{"compound": "CoIr2Be", "space_group": "P4/mmm", "method": "r2SCAN", "atomic volume [Å3/atom]": 11.8}
{"compound": "Mg2N4SiZn2", "space_group": "Cmcm", "method": "r2SCAN", "atomic volume [Å3/atom]": 10.9}
{"compound": "AsCsMn4S3", "space_group": "Cmcm", "method": "HSE06", "E_form [eV atom⁻¹]": -1.02}
{"compound": "CuFeGaGeO6", "space_group": "Cm", "method": "r2SCAN+U+rVV10", "rigidity modulus [GPa]": 63, "elastic modulus [GPa]": 166}
{"compound": "Co3Sn7 intermetallic", "space_group": "Im-3m", "method": "r2SCAN", "net magnetic moment μ [μB/atom]": 0.00}
{"compound": "HgZn2In4Se9 (mercury zinc indium selenide)", "space_group": "C2", "system": "(2 0 -1) slab", "method": "r2SCAN+rVV10", "surface energy per unit area [J m⁻²]": 0.46}
{"compound": "Ge2IrO6", "space_group": "P-42_1m", "method": "r2SCAN", "atomic volume [Å3/atom]": 9.8}
{"compound": "Nb3Fe2CoC (niobium iron cobalt carbide)", "space_group": "Fd-3m", "method": "r2SCAN", "rigidity modulus [GPa]": 107, "elastic modulus [GPa]": 273}
{"compound": "YNiSb (yttrium nickel antimonide)", "space_group": "F-43m", "method": "HSE06", "computed energy gap [eV]": 0.44}
{"compound": "Ca2FeO4 (calcium iron oxide)", "space_group": "Cmce", "method": "r2SCAN", "K0 [GPa]": 136}
{"compound": "YBiIrO5 (yttrium bismuth iridium oxide)", "space_group": "P-1", "method": "r2SCAN+rVV10", "atomic volume [Å3/atom]": 12.9}
{"compound": "NbCr2P2 (niobium chromium phosphide)", "space_group": "P-3", "system": "double counting: fixed, bands: r2scan, kelvin: 600", "method": "r2SCAN+DMFT at 600 K with a fixed double counting", "magnetic-ion contribution to the states at the poorer edge of the DMFT gap (0 if there is no gap or a wide band sets it) [%]": 0.00}